Computed values

Calculations on monoclinic HgIn4Te3 (P2/c) with r2SCAN+rVV10 yield an average volume of mercury atoms by Bader partitioning of 30.1 Å^3, an average volume of indium atoms by Bader partitioning of 23.5 Å^3 and an average volume of tellurium atoms by Bader partitioning of 36.6 Å^3. With r²SCAN, we obtain for Hf3NiBe2Al3 (P-62m) a real permittivity ε′ at 633 nm of 4.2 and an ε″(633 nm) of 27. Calculations on orthorhombic BaSrGaSi (Amm2) with r²SCAN yield a L* of 71, an a* of -3, a CIELAB b* of 2 and a colour coordinate C* (CIELAB) of 4. With r2SCAN+rVV10 shifted to the HSE06 gap, we obtain for monoclinic C7H2Cl3N (P2_1/c) an absorption threshold for vertical transitions at α = 1 μm⁻¹ of 4.34 eV, a computed absorption onset energy minus bandgap of 0.02 eV, an absorption threshold for vertical transitions at α = 10 μm⁻¹ of 4.40 eV, a direct-transition absorption coefficient α(589 nm) of 0.00 per μm and an ideal solar cell efficiency η (thickness L = 0.5 μm, direct absorption) of 0.0 %. Calculations on triclinic GaAsSeS3 (P1) with r2SCAN+rVV10 shifted to the HSE06 gap yield a computed absorption onset energy minus bandgap of 0.61 eV, an absorption threshold for vertical transitions at α = 10 μm⁻¹ of 3.14 eV, a direct-transition absorption coefficient α(589 nm) of 0.00 per μm and an ideal solar cell efficiency η (thickness L = 0.5 μm, direct absorption) of 4.7 %. With r2SCAN+rVV10, we obtain for CsTlIBr (R3m) an average Bader charge of Cs of 0.81 e, an average Bader charge of Tl of 0.64 e, an average Bader charge of I of -0.69 e and an average Bader charge of Br of -0.76 e. Calculations on triclinic TiTa3(PO4)6 (P1) with r2SCAN+U yield an effective mass m_n* for electrons 11° away from [110] of 6.7 m_0, an effective mass m_n* for electrons 23° away from [101] of 6.8 m_0 and an effective mass m_n* for electrons 20° away from [011] of 8.1 m_0. With r²SCAN, we obtain for tetragonal ZrNi2Ir (P4/mmm) a 4d-projected electron count per Zr site in the occupied bands of 3.2, an occupied Zr 4d band center relative to the Fermi level of -3.20 eV, a 3d-projected electron count per Ni site in the occupied bands of 8.8, an occupied Ni 3d band center relative to the Fermi level of -1.88 eV, a 5d-projected electron count per Ir site in the occupied bands of 8.1 and an occupied Ir 5d band center relative to the Fermi level of -3.01 eV. With r²SCAN, we obtain for orthorhombic Ca2Cu2O5 (Pna2_1) a ratio of bulk modulus to shear modulus of 1.88, a longitudinal sound velocity of 5.39 km s⁻¹, a transverse acoustic velocity of 3.00 km s⁻¹, a mean sound velocity v_m of 3.35 km s⁻¹, a θ_D of 425 K and a lower limit of lattice thermal conductivity of 1.2 W/(m K). With r²SCAN, we obtain for orthorhombic HfPt2 (Cmcm) a formation energy of -1.11 eV atom⁻¹. Calculations on monoclinic TlAlV2O8 (C2/m) with r²SCAN yield a principal EFG component V_zz at the V site of 1.43 ×10²¹ V/m², a η_Q(V) of 0.73, a size of the V NMR quadrupolar coupling C_Q of 1.80 MHz and a maximum vanadium nuclear quadrupole resonance (NQR) frequency of 0.364 MHz. Calculations on alpha-hafnium nitride bromide with r2SCAN+SOC yield a r2SCAN+SOC band gap of 2.53 eV. Calculations on monoclinic Na2Ag2HfSe4 (C2/m) with HSE06 yield a computed smallest direct gap of 1.12 eV, a computed electronic band gap E_g with SOC included of 1.10 eV and a computed minimum vertical band gap in the presence of SOC of 1.10 eV. With r²SCAN, we obtain for CrGe (Amm2) an elastic tensor component C44 of 56.6 GPa, an elastic tensor component C55 of 73.9 GPa and an elastic tensor component C66 of 72.7 GPa. Calculations on tetragonal YMg2Cu4 (I4/mmm) with r²SCAN yield a plasma energy ħω_p of 5.55 eV, a r.m.s. Fermi speed of 6.11 ×10⁵ m/s, a λ × ρ_0 of 10.8 ×10⁻¹⁶ Ω m², a lowest free-carrier plasma energy of 5.50 eV, a largest principal plasma frequency of 5.57 eV and a resistivity scaling figure of merit ρλ for the best axis of 10.5 ×10⁻¹⁶ Ω m². With r²SCAN, we obtain for tetragonal Rh5AgGa4 (P4/mmm) (remark: metallic, and in good metals electrons carry most of the heat) a ratio of bulk modulus to shear modulus of 2.39, a longitudinal sound velocity of 5.28 km s⁻¹, a transverse acoustic velocity of 2.74 km s⁻¹, a mean sound velocity v_m of 3.06 km s⁻¹, a θ_D of 379 K and a lower limit of lattice thermal conductivity of 1.0 W/(m K).